Computed values

tetragonal ordered In0.5Al0.5P0.25As0.75 (P-4m2, tetragonal) / r2SCAN+D4 / V/N 24.6 Å³/atom
La2Ni2AlSi (P4mm) / hybrid DFT (HSE06) / V/N 21.0 Å³/atom